rutile TiO2/SnO2 (110) superlattice, stacking: 3/1 cation planes, applied stress: none, space group: P1; r²SCAN+rVV10 (remark: not checked against measurements; the rutile cell can't hold a distortion that may lower it); share of O in the valence band edge: 0.99; share of Ti in the conduction band edge: 0.89; share of O in the conduction band edge: 0.07
model SiOCH: methylated a-SiO2, 2.8 Si-CH3 nm⁻², 1.4 OH nm⁻², reaction O-H* + TiCl4 → O-TiCl3* + HCl, at a gas pressure of 10 Pa, in a 1.45 nm² simulation cell; transition-state theory on r²SCAN+rVV10 (remark: this method missed its lab check on sticking probabilities; one patch of a glass that a learned potential made; the slab may have a lower form); Arrhenius activation energy of the reaction from the adsorbed state (250 °C): 0.45 eV; log10 of the prefactor of the reaction from the adsorbed state in s⁻¹ (250 °C): 12.7; log10 of the rate constant of the reaction from the adsorbed state in s⁻¹ (250 °C): 8.3; log10 of the reverse rate constant in s⁻¹ (250 °C): 7.1; log10 of the reaction probability per collision (250 °C): -3.9
clean (10-10) face of GaN, reaction Mg(C5H5)2(g) → MgC5H5* + C5H5* (dissociative adsorption; MgC5H5 goes to the N atom and C5H5 to the Ga atom) at two top atoms that surface each other across a trough (bare Ga and bare N), periodic surface cell, 1.32 nm²; r²SCAN+rVV10; length of the new Mg-N bond in the product: 2.05 Å; length of the new C-Ga bond in the product: 2.26 Å
step in which adsorbed RuH2 and adsorbed H react to give adsorbed RuH and adsorbed H2 on Ru(0001); rev-vdW-DF2; Ru-H distance in the transition state (breaking bond): 2.96 Å; H-H distance in the transition state (forming bond): 1.17 Å; magnitude of the transition state's imaginary frequency (rigid slab): 765 cm-1; net Bader charge on the adsorbate in the transition state: -0.23 e; zero-point correction to the forward barrier: -0.06 eV
Al(CH3CH(CH2)CH3)2Cp adsorbed on Al/Rh-terminated RhAl(110); optB88-vdW//rev-vdW-DF2 (remark: the same calculation in rev-vdW-DF2 missed its lab check; some starts fell apart, so it may be short-lived); formation energy (against Al(CH3CH(CH2)CH3)2Cp(g)): -2.47 eV; formation energy (against Al(s), CH4(g) and H2(g)): 8.19 eV
gas-phase dissociative electron attachment e⁻ + InCl2(dmp) → InCl(dmp)⁻ + Cl, dmp: 3-dimethylaminopropyl; B2GP-PLYP-D3(BJ)//ωB97X-D3(BJ) (remark: not checked against measurements); thermochemical threshold energy at 0 K: 2.56 eV
HZO [Pc, monoclinic], point defect C(O), polar orthorhombic phase, Hf and Zr in alternate (001) planes, charge -1, spin 1/2, on the O site with 2 Hf and 2 Zr at a mean 2.19 Å, about C1 symmetry, nucleus: Hf with 7 O at 2.04 to 2.25 Å, 4.23 Å from the atom with the most spin; PBEsol on HSE06 geometries (remark: this charge is never the stable one; the isotropic part lacks core polarization); isotropic ¹⁷⁷Hf hyperfine coupling a: 11.8 MHz; axial ¹⁷⁷Hf hyperfine coupling b (A∥ = a + 2b): 0.79 MHz
gaseous InH2(hmds), name: (bis(trimethylsilyl)amido)dihydridoindium; ωB97M-V without VV10//ωB97X-D3(BJ) (remark: not checked against measurements); mean static electronic polarizability: 24.6 Å³
zircon-type hafnium silicate, point defect Ge(Hf), charge -1, spin 1/2, about C2v symmetry, nucleus: Ge with 6 O at 2.07 to 2.20 Å, part of the defect and with the most spin; PBEsol on HSE06 geometries (remark: this charge is never the stable one; the sign means little, as η is near 1); quadrupole coupling eQVzz/h of ⁷³Ge: -4.57 MHz
one N atom replacing one O atom in a-InGaZnO4 at a reduced density of 5.53 g/cm³, 3-fold O site, pre-defect distances 1.84/1.87 Å to Zn and 2.11 Å to In; HSE06 (relaxed in HSE06) (remark: a learned potential made the glass; not checked against measurements, and a related check on crystals missed; one site in one model; may include the glass's own relaxation; the glass itself moved as HSE06 relaxed it); effective correlation energy U: -0.05 eV
amorphous HfO2 between TiN(001) electrodes with 5.2 more O per nm², Hf atom (bonded to 7 O at 2.07 to 2.38 Å and 1 F at 2.61 Å; bonded to the added F; 3.4 Å into the amorphous HfO2 from the electrode's outer plane) at F on O's site (1.9 Å into the amorphous HfO2 from the electrode's outer plane) in a stack; PBEsol ΔSCF on r²SCAN geometries (remark: atoms' shifts narrowly missed their lab check; one small model of the interface; the stack has a lower, rebuilt form; the frozen core made Hf's shifts 21% too large in test molecules); core-level Hf 4f binding-energy shift (relative to the same atom without the defect): 0.08 eV; initial-state part of the Hf 4f shift (relative to the same atom without the defect): 0.12 eV; final-state (screening) part of the Hf 4f shift (relative to the same atom without the defect): -0.04 eV
bare monoclinic HfO2(-111), ordered monolayer of the carboxylic acid C12H24O3 (R-COOH → RCOO* + H*, R = 11-hydroxyundecyl, H* on a surface anion), 2.29 molecules per nm², 1 per cell; rev-vdW-DF2; number of gauche bonds in the tails: 0 per cell; mean number of bonds to the surface: 2 per molecule; mean bond length from the molecule's O to the surface's Hf: 2.20 Å
displacement of 2 H2O from aqueous [Bi(H2O)8]³⁺ by one CH2N5⁻ anion to form [Bi(CH3N5)(OH)(H2O)5]²⁺, ligand, in any protonation state: 5-aminotetrazolate; DLPNO-CCSD(T)/CBS//B3LYP-D4 plus ωB97M-V/SMD solvation with no outer waters (remark: the same calculation in ωB97M-V/SMD missed its lab check; the method's mean absolute error on like measurements is 9.5 log units); log10 of the binding constant at 25 °C: 10.4
t-Hf0.5Zr0.5O2 (space group P42/nmc) with uncompensated vacancies on 1.56% of the O sublattice, in-plane lattice fixed to the polar phase's (111) plane at 0% biaxial strain, most stable orientation of this phase, one Hf16Zr16O63 special quasirandom structure; DFT-LDA (remark: not checked against measurements); shortest edge of the pseudocubic cell: 5.014 Å; middle edge of the pseudocubic cell: 5.014 Å; longest edge of the pseudocubic cell: 5.120 Å
amorphous carbon-doped silicon oxide (SiCOH) with a methyl/Si molar ratio of two thirds (represented by Si27C18O45H54), one He atom; PBE0-D3(BJ) on r²SCAN+rVV10 geometries (remark: not checked against measurements; the glass is a bond-switching model; in some cells the gas only turns or shifts at the saddle, or a lower path may be missing, or what the saddle joins is unconfirmed, or the barrier is only a lower bound for its path); barrier to permeation (highest point of the easiest path through the glass, relative to the free gas, median over 5 cells): 0.06 eV; barrier to diffusion (highest point of the easiest path through the glass, relative to the lowest site, median over 5 cells): 0.11 eV
aqueous-phase scission of the germanium–silicon bond in GeHF2-SiH3 (a molecular model for SiGe) by the F⁻ ion, 1 M etchant, 3 more waters treated explicitly, associative channel; PBE0-D3(BJ)/SMD//B3LYP-D4 (remark: this method missed its lab check); Gibbs energy of the fourth transition state relative to the separated reactants (2 H transfers, 25 °C): 128.3 kJ/mol; Gibbs energy of the product complex relative to the separated reactants (25 °C): -9.4 kJ/mol
substrate-free film of 7 cation planes cut parallel to (110) from a halite-type AlN crystal (Fm-3m), without adsorbed species; r²SCAN+rVV10 (remark: not checked against measurements); mean cation Bader charge in cation layer 1 (counted from the surface, mean of both faces): 2.29 e; mean cation Bader charge in cation layer 2 (counted from the surface, mean of both faces): 2.46 e; mean cation Bader charge in cation layer 3 (counted from the surface, mean of both faces): 2.47 e; mean cation Bader charge in cation layer 4 (counted from the surface, mean of both faces): 2.47 e
the aqueous cleavage of the Si-Si bond of SiH2(OH)-Si(GeH3)3 (a cluster model of SiGe) by water, 3 further explicit waters, in pure water, direct path with no adduct; ωB97M-V/C-PCM//B3LYP-D4 (remark: this method missed its lab check); Gibbs energy of the reactant complex relative to the separated reactants (25 °C): 26.6 kJ/mol; Gibbs energy of the first transition state relative to the separated reactants (Si-O forms, Si-Si breaks and 2 H transfers, 25 °C): 93.6 kJ/mol; Gibbs energy of the intermediate relative to the separated reactants (with the bond broken and a new group on the center, 25 °C): 64.5 kJ/mol; Gibbs energy of the product complex relative to the separated reactants (25 °C): -65.3 kJ/mol
Sc on pristine free-standing 1L h-BN (single atom); r²SCAN+rVV10 (remark: not checked against measurements; assumes that the spin changes freely); barrier to pass through the sheet from where it lands: 5.22 eV
gas-phase dissociative electron attachment e⁻ + Ta(OEt)2 → Ta(OEt)⁻ + OEt; PBE0-D3(BJ)//ωB97X-D3(BJ) (remark: not checked against measurements; a ground state's spin is unsure; a structure keeps a stray imaginary mode); thermochemical threshold energy at 0 K: 4.81 eV
the gas-phase dissociative ionization e⁻ + Ir(CO)(PF3) → Ir(CO) + PF3⁺ + 2 e⁻; PBE0-D3(BJ)//ωB97X-D3(BJ) (remark: not checked against measurements); thermochemical threshold energy at 0 K: 13.10 eV
one Au adatom on strained Cu(111) (ε_xx = ε_yy = +1.5%); transition-state theory on RPBE with r²SCAN+rVV10's prefactor (remark: not checked against measurements; only a scale, as the barrier is under 3 kT); rate per path of hopping in the easiest direction (25 °C): 8.9e+10 s⁻¹; rate per path of hopping in the easiest direction (100 °C): 1.5e+11 s⁻¹; rate per path of hopping in the easiest direction (250 °C): 2.7e+11 s⁻¹; rate per path of hopping in the easiest direction (400 °C): 3.8e+11 s⁻¹
oxygen vacancy in 1:2:1 amorphous In-Ga-Zn oxide (In:Ga:Zn cation ratio); HSE06 (relaxed in HSE06) (remark: a learned potential made the glass; not checked against measurements; the RPA puts such levels lower in energy); standard deviation over sites of the transition level (+2/0): 0.36 eV; standard deviation over sites of the transition level (+2/0, after any downhill hop at each charge): 0.36 eV; standard deviation over sites of the transition level (+2/0, with both charges kept at one site): 0.33 eV
otherwise hydrogen-saturated 2×1 silicon (001) surface, band of the twist of GeH2 bonded to two Si (mixed with the wag of GeH2 bonded to two Si; one mode per cell) at the reacting site before the step Cl* + H* → HCl(g) (with one atom from each of two neighbouring top atoms that aren't dimerised (SiH-Cl and GeH-H); each site atom also has an outer H), supercell cross-section 2.4 nm²; rev-vdW-DF2; harmonic wavenumber: 548 cm-1
gas-phase DEA channel RhO(OH) + e⁻ → RhO + OH⁻; r²SCAN-D4//ωB97X-D3(BJ) (remark: not checked against measurements); thermochemical threshold energy at 0 K: 1.67 eV
tantalum hemicarbide [P-3m1, trigonal], point defect Si(Ta); PBEsol on r²SCAN geometries (remark: not checked against measurements); solution energy (against bulk Si and bulk Ta): 2.77 eV
the reaction Mo(OH)Cl3* + H* → MoCl3* + H2O* on Mo(110); rev-vdW-DF2 (remark: this method puts whole depositions too far uphill); reaction energy (each species adsorbed separately): 1.84 eV
V_O defect in the interface region of Al2O3 on GaN(0001), depth 3.8 Å in a-Al2O3 from interface 2 with the N face (000-1) of GaN, site with 4 Al neighbours; HSE06 hybrid DFT (remark: one site in one model; a metastable level; the glass itself may hold the carrier; this method missed its lab check; includes rebonding); vertical level above valence band of GaN (charge 0 to +1): 1.55 eV; relaxation energy after the vertical transition (charge 0 to +1): 1.61 eV; mass-weighted displacement ΔQ between the charge states (+1/0): 4.1 amu^½ Å
an O vacancy near the interface of amorphous SiO2 on monolayer MoS2, 2.5 Å into the amorphous SiO2 from interface 1, total charge +1, reaction: Si-H-Si → Si-Si + H on a nearby anion; HSE06+D3(BJ) + transition-state theory with a kT/h prefactor (remark: one path at one site in one model; not checked against measurements); log10 of the zero-point-corrected forward rate per second (at 125 °C): -21.7; log10 of the zero-point-corrected forward rate per second (at 400 °C): -7.4
isolated system of one neutral silver atom and one neutral platinum atom, energies in the center-of-mass system, collision at zero impact parameter, lowest state found; scalar-relativistic MP2 (remark: not checked against measurements); distance of closest approach (at 300 eV): 0.985 Å
the gas-phase ligand exchange VOCl3 + Si2H6 → VH(O)Cl2 + SiH3SiH2Cl; transition-state theory with Eckart tunneling on ωB97M-V//ωB97X-D3(BJ) (remark: not checked against measurements); log10 of the reaction probability per collision (100 °C, high-pressure limit): -18.7; log10 of the reaction probability per collision (200 °C, high-pressure limit): -15.8; log10 of the reaction probability per collision (300 °C, high-pressure limit): -14.0; log10 of the reaction probability per collision (400 °C, high-pressure limit): -12.6
pristine Co(0001) against a methylated amorphous SiO2 model of SiOCH bearing 2.8 Si-CH3 and 1.4 OH groups per nm², initial uptake of bis(ethylcyclopentadienyl)ruthenium after the inhibitor ethanol (100 Pa; a layer with a one-molecule gap in each cell wherever it stays), precursor partial pressure 10 Pa; transition-state theory on r²SCAN+rVV10 (no better than guessing on published processes) (remark: this method missed its lab check on sticking probabilities; first steps on ideal surfaces, not a film's selectivity; one patch of a glass that a learned potential made; the limits are for a further step that takes 1 s or no time; the slab may have a lower form; this approach missed its lab check on selectivity; uptake on Co(0001) is rough; uptake on SiOCH is rough); lower limit of log10 of the uptake rate on Co(0001) over that on SiOCH (150 °C): 4.4; upper limit of log10 of the uptake rate on Co(0001) over that on SiOCH (150 °C): 8.3